Calculated properties

formula	symmetry	system	theory	remark	result
As4Cd2SiSn(103)	I-4	-	r2SCAN+rVV10	-	γ_surf 0.8 J/m²
Hf2BeC2	R3m	(01-18) surface	r2SCAN meta-GGA	-	γ_surf 2.5 J/m²
O6Sn2Zr	Cmmm	temperature: 300	r2SCAN meta-GGA	-	r2SCAN-BTE phonon thermal conductivity at 300 K, maximised over all directions 32.67 W/m-K; isotopically pure average lattice thermal conductivity at 300 K (r2SCAN, BTE) 25.08 W/m-K; four-phonon contribution to the total scattering rate of heat-carrying phonons at 300 K (BTE, r2SCAN) 5.0 %; Λ50 at 300 K (phonon BTE, r2SCAN) 56.4 nm; κ_lat along the a axis at 300 K from the phonon Boltzmann equation in r2SCAN 19.80 W/m-K; lattice contribution to the thermal conductivity along b at 300 K (Boltzmann transport, r2SCAN meta-GGA) 20.65 W/m-K
As3Nb4Se	P-6m2	-	r2SCAN meta-GGA	-	average volume per atom 18 Å³/atom
scheelite hafnium germanate	-	-	a fit to the RPA's screening (on r2SCAN's bands)	-	inverse range of the dielectric screening 1.52 Å⁻¹
BiCl6InRb	F-43m	-	r2SCAN, from the Fermi surface	-	mean free-carrier plasma frequency ωpl 2.58 eV
aluminium perrhenate(211)	C2/c	-	r2SCAN meta-GGA	perhaps lowered by a distortion	γ_surf 0.3 J/m²
CoO3Tl	Pnma	-	r2SCAN+U	-	bulk modulus B0 211 GPa